Task: estimate the HSE12 result for tetragonal AlTlPo<sub>2</sub> (I4/mcm, #140).
Answer: theoretical band gap 0.56 eV

Q: What does r2SCAN+D4 give for a (0001)-oriented rhombohedral Bi<sub>2</sub>S<sub>3</sub> surface (R-3c, #167) (slab thickness = 12.4 Å)?
A: The theoretical band gap is 1.50 eV.
In experiments on bulk Bi2S3 (Pnma), the band gap is 1.3 eV (298 K).

Q: What does evGW0@r2SCAN give for a sheet of Sc2O2ClBr (Pmm2) (1 layer)?
A: The theoretical band gap is 7.78 eV.

Q: What does HSE12s give for a (100)-oriented tetragonal Ir<sub>2</sub>TiCaGe surface (I-4m2, #119) (slab thickness = 4.0 Å)?
A: The theoretical band gap is 0.00 eV.

Q: What does HSE give for Cu4Hg2Si2S4Te3Se (P1)?
A: The theoretical band gap is 1.07 eV.

Q: What does HSEsol give for the (100) surface of KGdPdO3 (C2/m) (18.8 Å film)?
A: The theoretical band gap is 2.40 eV.

Task: estimate the GGA-PBEsol result for a (110)-oriented tetragonal CoMoTa<sub>2</sub> surface (P4/mmm, #123) (slab thickness = 6.7 Å).
Answer: theoretical band gap 0.00 eV

Task: estimate the HISS result for a (110)-oriented orthorhombic AlIn<sub>2</sub>As<sub>3</sub> surface (C222<sub>1</sub>, #20) (slab thickness = 11.3 Å).
Answer: theoretical band gap 1.53 eV

Task: estimate the HSE result for a (110)-oriented tetragonal Ni<sub>4</sub>Sc<sub>5</sub>Mg surface (P4/mmm, #123) (slab thickness = 6.7 Å).
Answer: theoretical band gap 0.00 eV

Task: estimate the HSE result for orthorhombic NiRh<sub>2</sub>Mo (Amm2, #38).
Answer: theoretical band gap 0.00 eV

Task: estimate the r2SCAN+SOC result for a (110)-oriented tetragonal Y<sub>8</sub>Ca surface (I4/mmm, #139) (slab thickness = 22.6 Å).
Answer: theoretical band gap 0.00 eV

Task: estimate the HSE result for a (010)-oriented monoclinic WBaN<sub>3</sub> surface (C2/m, #12) (slab thickness = 7.7 Å).
Answer: theoretical band gap 1.73 eV

Task: estimate the rev-vdW-DF2 result for monoclinic RhSeI (P2<sub>1</sub>/m, #11).
Answer: theoretical band gap 0.58 eV

Task: estimate the HSE result for orthorhombic ordered PbS<sub>0.8</sub>Te<sub>0.2</sub> (Immm, #71).
Answer: theoretical band gap 0.64 eV

Q: What does mTASK give for monoclinic Sn<sub>3</sub>TaTe<sub>4</sub>S<sub>2</sub>Se<sub>2</sub> (Pm, #6)?
A: The theoretical band gap is 0.00 eV.

Task: estimate the LDA result for a (11-20)-oriented rhombohedral In<sub>4</sub>CuPt<sub>2</sub> surface (R-3m, #166) (slab thickness = 10.7 Å).
Answer: theoretical band gap 0.00 eV

Task: estimate the HSEsol result for a (100)-oriented monoclinic TiHf<sub>2</sub>Mg<sub>3</sub>N<sub>6</sub> surface (C2/m, #12) (slab thickness = 13.2 Å).
Answer: theoretical band gap 1.99 eV

Q: What does HSE give for a (010)-oriented orthorhombic Au<sub>3</sub>Pd<sub>4</sub> surface (Immm, #71) (slab thickness = 5.9 Å)?
A: The theoretical band gap is 0.00 eV.

Q: What does HSE give for cubic ZrSr<sub>6</sub>O<sub>8</sub> (Fm-3m, #225)?
A: The theoretical band gap is 5.27 eV.

Task: estimate the GGA-PBEsol result for the (11-20) surface of SrMgAgZn (R3m) (9.3 Å film).
Answer: theoretical band gap 0.00 eV

Task: estimate the MS-B86bl result for tetragonal ordered Cd<sub>0.2</sub>Zn<sub>0.8</sub>S<sub>0.8</sub>Se<sub>0.2</sub> (I-4m2, #119).
Answer: theoretical band gap 1.93 eV

Task: estimate the r²SCAN result for orthorhombic AgAuSr (Pnma, #62).
Answer: theoretical band gap 0.00 eV

Task: estimate the HSE12 result for the (11-20) surface of CsRbPtC2 (P3m1) (8.2 Å film).
Answer: theoretical band gap 1.33 eV

Q: What does HSE03+SOC give for the (110) surface of Zr2MoAu (P4/mmm) (7.2 Å film)?
A: The theoretical band gap is 0.00 eV.

Task: estimate the HSE result for tetragonal Ag<sub>5</sub>HfMg<sub>4</sub> (P4/mmm, #123).
Answer: theoretical band gap 0.00 eV

Task: estimate the vdW-DF-cx result for a (10-10)-oriented film of YLi<sub>3</sub>As<sub>2</sub> (ca. 11 Å thick, in the ordered crystal's own setting) (remark: doubtful: the gap is so narrow that the bands may be crossed or inverted).
Answer: theoretical band gap 0.13 eV

Task: estimate the HSE06+D3(BJ) result for a free-standing 2D crystal of monoclinic TaZrHf<sub>2</sub>S<sub>8</sub> (C2/m, #12) (2 monolayers).
Answer: theoretical band gap 0.00 eV

Task: estimate the r²SCAN result for SrAu5Ga (I-4m2).
Answer: theoretical band gap 0.00 eV

Task: estimate the HSE result for a (10-10)-oriented rhombohedral InGeBr<sub>3</sub> surface (R-3, #148) (slab thickness = 8.4 Å).
Answer: theoretical band gap 2.83 eV

Task: estimate the WC result for monoclinic ordered Rb<sub>0.5</sub>K<sub>0.5</sub>Ba<sub>2</sub>BiO<sub>5</sub> (C2/m, #12).
Answer: theoretical band gap 1.63 eV

Q: What does rVV10 give for triclinic ordered In<sub>0.5</sub>Ga<sub>0.5</sub>As<sub>0.5</sub>P<sub>0.5</sub> (P1, #1)?
A: The theoretical band gap is 0.35 eV.

Q: What does vdW-DF2 give for the (100) surface of UNiSb2 (P4/nmm) (8.6 Å film)?
A: The theoretical band gap is 0.00 eV.